PET-OMAD-S (machine-learned potential) predicts that orthorhombic N3 Nb1 Ti1 Zr1(0 1 0) surface [Imm2] (6.6 Å film) has a surface energy γ of 1.22 J m-2.

DFT (PBE) gives a neutral nickel monovacancy in tetragonal Al3 Co2 Fe1 Ni2 [I4mm] (32-atom cell) a DOS within ~0.4 eV of EF of 0.555 states/eV per atom, a spin polarization near EF of -15.91 %, a total magnetic moment per cell of 19.46 Bohr magnetons and a largest on-site spin moment of 2.747 Bohr magnetons.

optB88-vdW gives substitutional germanium on the indium site in rhombohedral Ga1 In1 O3 [R3c] (1 in 8) a calculated widest band gap in the vicinity of the Fermi level of 1.770 eV and a calculated HOMO-LUMO gap of 0.000 eV. As measured, undoped Ga1 In1 O3 (β-Ga2O3 type, C2/m) has a band gap of 3.3 eV (approximate).

DFT (PBEsol) gives orthorhombic B4 Cd1 H16 Mg1 [Cmm2] a mean atomic volume of 8.7 Å³ per atom.

DFT (PBEsol) predicts that trigonal Al6 Co1 Ru3 [P3m1] has a DOS within ~0.4 eV of EF of 0.560 states/eV per atom.

DFT (PBEsol) predicts that a neutral mercury-on-lead antisite in hexagonal C2 Hg1 Pb1 Ti4 [P6̄m2] (32-atom cell) has a DOS within ~0.4 eV of EF of 0.507 states/eV per atom.

MACE-MPA-0 (machine-learned potential) gives orthorhombic Co1 Ni1 Pt2 [Pmmm] a B0 of 230 GPa.

DFT-LDA predicts that substitutional gallium on the germanium site in trigonal Al1 Ge1 K1 O4 [P31c] (1 in 6) (remark: doubtful: it includes the strain energy of another functional's geometry) has a substitution energy E_sub of 2.55 eV.